Calculations on a MoS₂/WS₂ van der Waals heterostructure with r²SCAN+rVV10 yield a binding energy of 17.86 meV/Å², a spacing of 3.397 Å and an interface dipole of 0.022 eV. Calculations on CdTe/Hg0.5Mg0.5Se0.4375Te0.5625 on CdTe(001) with HSE06 + SOC yield an electron barrier from the first layer into the second of -0.467 eV, a hole barrier from the first layer into the second of 0.187 eV, a theoretical first layer's gap of 1.266 eV and a theoretical second layer's gap of 0.986 eV.